SiO2 on Si(001) under 1.5% biaxial compression, Si dangling bond (backed by three Si, a centre of the Pb family) near the interface, at a depth of 0.9 Å in the Si from interface 1 by HSE06 (remark: one site in one model) → net spin moment, q = -1 0.00 μB, shortest bond length of the Si atom, to Si, charge state -1 2.312 Å, q_IAO(Si), charge state -1 -0.31 e
an O vacancy near the interface of SiO2 on 4H-SiC(11-20), 2.2 Å into the amorphous SiO2 from interface 2, at a site bonded to 2 Si by HSE06 (remark: one site in one model) → net spin moment, q = +2 0.00 μB, R_min(Si-Si) across the vacancy (charge +2) 4.34 Å
O vacancy with added Cl near the amorphous Al2O3/amorphous InGaZnO4 interface, 0.4 Å into the a-Al2O3 from interface 2 by HSE06 (remark: one site in one model) → net spin moment, q = +1 0.00 μB, minimum bond length at the Cl atom (Cl–Al bond), charge state +1 2.194 Å, q_IAO(Cl), charge state +1 -0.07 e
tellurium atom replacing selenium in a free-standing 1T-ZrSe2 monolayer by HSE06 (remark: such sites, shapes and spins missed their lab check) → N_↑ − N_↓ (q = +2) 0.0 μB, Te–Se bond length to the nearest neighbor (q = +2) 2.60 Å, Bader charge of the Te atom in charge state +2 -0.28 e, N_↑ − N_↓ (q = 0) 0.0 μB, Te–Zr bond length to the nearest neighbor (q = 0) 2.91 Å, Bader charge of the Te atom in charge state 0 -0.88 e
model 2 of an O vacancy with added 2 H near the a-SiO2/a-InGaZnO4 interface, 2.3 Å into the a-InGaZnO4 from interface 1 by HSE06 (remark: one site in one model; the passivant doesn't stay bonded at the defect; the defect moves or rebonds away from this site; its depth differs with its charge) → net spin moment, q = +4 0.00 μB
Si4O5N2/Si(001) interface with a nearby nitrogen vacancy, at a depth of 1.9 Å in amorphous Si4O5N2 from interface 2, 3-fold coordinated by Si by HSE06 (remark: one site in one model) → net spin moment, q = 0 1 μB, R_min(Si-Si) across the vacancy (charge 0) 2.39 Å, highest Hirshfeld atomic spin density, on Si, q = 0 0.22 μB
an O vacancy near the interface of amorphous HfO2 on amorphous Al2O3, 0.5 Å into the amorphous HfO2 from interface 2, at a site bonded to 1 Al + 3 Hf by HSE06 (remark: one site in one model) → net spin moment, q = -1 1 μB, shortest Al-Hf internuclear distance across the vacancy with the defect in charge state -1 3.02 Å, highest Hirshfeld atomic spin density, on Hf, q = -1 0.32 μB
O vacancy with added N near the amorphous HfO2/amorphous In3GaZn2O8 interface, 0.5 Å into the a-In3GaZn2O8 from interface 2 by HSE06 (remark: one site in one model) → net spin moment, q = 0 1 μB, minimum bond length at the N atom (N–Zn bond), charge state 0 1.936 Å, q_IAO(N), charge state 0 -0.90 e, highest Hirshfeld atomic spin density, on N, q = 0 0.74 μB